Calculated properties

## Na₂Th₄P₅ (space group P3̄m1)
r2SCAN+rVV10 results
elastic bulk modulus: 78 GPa
shear modulus: 44 GPa
E: 111 GPa

## tetragonal Ba₂YCu₃O₆ (space group P4/mmm)
r²SCAN results
elastic bulk modulus: 105 GPa
shear modulus: 47 GPa
E: 124 GPa
expt.: bulk modulus = 125 GPa (tetragonal, high-pressure X-ray diffraction)

## Nb₂Sn₅ (space group P1̄)
r2SCAN+rVV10 results
elastic bulk modulus: 98 GPa
shear modulus: 44 GPa
E: 114 GPa

## AcSBr (space group P6₃mc)
r2SCAN+rVV10 results
elastic bulk modulus: 29 GPa
shear modulus: 14 GPa
E: 36 GPa

## Mn3SnC (space group Pm-3m)
r²SCAN results
elastic bulk modulus: 94 GPa
shear modulus: 61 GPa
E: 151 GPa

## brannerite-type magnesium metavanadate
r²SCAN results
elastic bulk modulus: 59 GPa
shear modulus: 39 GPa
E: 96 GPa

## ThGeTe (space group I4/mmm)
r2SCAN+rVV10 results
elastic bulk modulus: 82 GPa
shear modulus: 49 GPa
E: 123 GPa

## Pd₃Tl (space group Pm3̄m)
r²SCAN results
elastic bulk modulus: 148 GPa
shear modulus: 23 GPa
E: 66 GPa

## CsHf₃ZrN₅ (space group R3m)
r2SCAN+rVV10 results
elastic bulk modulus: 173 GPa
shear modulus: 98 GPa
E: 246 GPa

## LiRhBi (space group P4/nmm)
r2SCAN+rVV10 results
elastic bulk modulus: 56 GPa
shear modulus: 21 GPa
E: 57 GPa

## KRaBaPt (space group P3m1)
r2SCAN+rVV10 results
elastic bulk modulus: 10 GPa
shear modulus: 4 GPa
E: 12 GPa

## ThRh₃B (space group Pm3̄m)
r2SCAN+rVV10 results
elastic bulk modulus: 212 GPa
shear modulus: 70 GPa
E: 188 GPa

## BaCuP (space group P63/mmc)
r2SCAN+rVV10 results
elastic bulk modulus: 66 GPa
shear modulus: 42 GPa
E: 104 GPa

## La2ZnTiO6 (space group Fm-3m)
r²SCAN results
elastic bulk modulus: 185 GPa
shear modulus: 89 GPa
E: 231 GPa

## zinc aluminate spinel (space group Fd3̄m)
r²SCAN results
elastic bulk modulus: 213 GPa
shear modulus: 110 GPa
E: 281 GPa
expt.: bulk modulus = 201.7 GPa (gahnite, powder, isothermal, third-order Birch-Murnaghan, unusually high K' = 7.62), shear modulus = 95.1 GPa (gahnite, Voigt-Reuss-Hill average, Brillouin scattering), Young's modulus = 230 GPa (ceramic)

## Nd3CuAl5 (space group P2/m)
r²SCAN results
elastic bulk modulus: 71 GPa
shear modulus: 53 GPa
E: 127 GPa